First-principles data

| formula | space group | functional | formation energy from the elements [eV/atom] |
|---|---|---|---|
| Hf₂N₄VZr | Pmmm, #47 | r2SCAN | -1.8 |
| InGaSbAs | Pmc21 | PET-OMat-S (machine-learned potential) | -0.2 |
| Cd₃SSe₃Sn | R3m, #160 | PBEsol | -0.5 |
| Ba₃Ga₂Pd₃SiZn₃ | Cm, #8 | r2SCAN | -0.5 |
| LaSeCl | F-43m | RPA@r2SCAN | -2.4 |
| Ge₃Mo₂ | I4/mmm, #139 | PET-OMat-S (machine-learned potential) | 0.0 |
| Pb₃S₄Sn | P4/mmm, #123 | PET-OMat-S (machine-learned potential) | -0.5 |
| Br₄GaI₂MgTl | C2, #5 | PET-OMAD-S+D3(BJ) (machine-learned potential) | -1.1 |
| MoO₆Sr₂Zn | I4/m, #87 | PBEsol | -2.4 |
| Zn5S3Te2 | C2 | PET-OMAD-S (machine-learned potential) | -0.6 |
| ordered In₀.₅Al₀.₅Se | I4/mcm, #140 | PET-OMAD-S (machine-learned potential) | -0.7 |
| BaO₆Pb₂Ti | P4mm, #99 | SevenNet-l3i5 (machine-learned potential) | -2.0 |